First-principles data

| Compound | Symmetry | Case | Method | Result |
|---|---|---|---|---|
| orthorhombic HfSi3O8 | Immm | - | r²SCAN | cell volume per atom 9.0 Å³/atom |
| Co | - | (0001) film, about 10 Å thick | GGA-PBEsol | density of states N(E) averaged over approximately EF ± 0.2 eV 0.955 states/eV per atom; spin polarization near EF -66.14 %; largest local magnetic moment (spin contribution) 1.712 μB |
| cubic TiNbRuMo | F-43m | neutral Ru(Ti) defect, 32-atom cell | GGA-PBEsol | density of states N(E) averaged over approximately EF ± 0.4 eV 0.789 states/eV per atom |
| monoclinic Hf3S2Se2Te2 | C2/m | two-dimensional crystal, 2 layers | rev-vdW-DF2 | mean nearest-neighbour distance 2.651 Å; thickness excluding van der Waals radii 10.40 Å; average layer-to-layer distance 6.640 Å |